First-principles data

r²SCAN+rVV10 run on Rb3Er3PuS8 (R-3m, no. 166) finished: magnetic moment at the plutonium sites with 4f moments omitted = 4.00 Bohr magnetons
DFT-r2SCAN run on ErZrSb (I4/mmm) finished: magnetic moment at the erbium sites with 4f moments omitted = 0.05 Bohr magnetons, magnetic moment at the zirconium sites with 4f moments omitted = 0.05 Bohr magnetons
r²SCAN+rVV10 run on Pr7BBr12 (R-3, no. 148) finished: magnetic moment at the boron sites with 4f moments omitted = -0.10 Bohr magnetons
r²SCAN+U run on brown phase BaNd2CuO5 finished: magnetic moment at the copper sites with 4f moments omitted = 0.63 Bohr magnetons